{"compound": "Cs2Ac2SeS3", "space_group": "Pm", "method": "DFT-PBEsol", "incompressibility [GPa]": 36}
{"compound": "O₆SnSrW", "space_group": "#149", "method": "PET-OMat-S (machine-learned potential)", "incompressibility [GPa]": 87}
{"compound": "Ba2AgP", "space_group": "R3m", "method": "DFT-PBEsol", "incompressibility [GPa]": 24}
{"compound": "CaGa₂NiPt", "space_group": "#119", "method": "hybrid DFT (HSE06)", "incompressibility [GPa]": 94}
{"compound": "AgAu₄Zr", "space_group": "#216", "method": "MACE-MPA-0 (machine-learned potential)", "incompressibility [GPa]": 132}
{"compound": "Ta₂WZr", "space_group": "#123", "method": "PET-OMat-S (machine-learned potential)", "incompressibility [GPa]": 152}
{"compound": "GeMg₂PbSb₄", "space_group": "#82", "method": "MACE-MPA-0 (machine-learned potential)", "incompressibility [GPa]": 41}
{"compound": "Ag₆N₂O₆SSe", "space_group": "#146", "method": "PBE0+SOC", "incompressibility [GPa]": 31}
{"compound": "GaPtSrY", "space_group": "#38", "method": "PET-OMAD-S (machine-learned potential)", "incompressibility [GPa]": 49}
{"compound": "Hf2PtS4Se2", "space_group": "P3m1", "method": "PET-OMat-S+D3(BJ) (machine-learned potential)", "incompressibility [GPa]": 44}
{"compound": "CdHg₂Te₄Zn", "space_group": "#82", "method": "DFT-PBEsol", "incompressibility [GPa]": 44}
{"compound": "S₂TeY₂", "space_group": "#164", "method": "DFT-PBEsol", "incompressibility [GPa]": 67}
{"compound": "Al₄GaP₅", "space_group": "#44", "method": "DFT-PBEsol", "incompressibility [GPa]": 87}
{"compound": "GeMgTe₂", "space_group": "#166", "method": "DFT-PBEsol", "incompressibility [GPa]": 53}
{"compound": "K₂Na₂SeTe", "space_group": "#99", "method": "DFT-PBEsol", "incompressibility [GPa]": 20}
{"compound": "In3Ga2AlSb6", "space_group": "P-4m2", "method": "PET-OMat-S (machine-learned potential)", "incompressibility [GPa]": 40}
{"compound": "SeTe₅Zr₃", "space_group": "#156", "method": "HSE06+D3(BJ)", "incompressibility [GPa]": 37}
{"compound": "AuCuF6", "space_group": "R-3", "method": "DFT (LDA)", "remark": "doubtful: it relaxed to a cell whose proportions differ from the given one's by over 8%", "incompressibility [GPa]": 47}
{"compound": "Al₅CuRh₄", "space_group": "#123", "method": "PET-OMat-S (machine-learned potential)", "incompressibility [GPa]": 169}
{"compound": "BiCdCl₆In", "space_group": "#149", "method": "hybrid DFT (HSE06)", "incompressibility [GPa]": 15}
{"compound": "CaCu₂GeS₄", "space_group": "#23", "method": "hybrid DFT (HSE06)", "incompressibility [GPa]": 60}
{"compound": "CoFe₂Ni₂Pt", "space_group": "#99", "method": "DFT-PBEsol", "incompressibility [GPa]": 226}
{"compound": "Mo₂SSe₂Te", "space_group": "#6", "method": "SevenNet-l3i5+D3(BJ) (machine-learned potential)", "incompressibility [GPa]": 54}
{"compound": "AsO₆PSc₂", "space_group": "#160", "method": "DFT-PBEsol", "incompressibility [GPa]": 91}